Simulation summary

r2SCAN+rVV10 predicts that a Be substitutional on Ge in rhombohedral GeTe has a beryllium Bader net charge at a total defect charge of 0 of 1.55 e.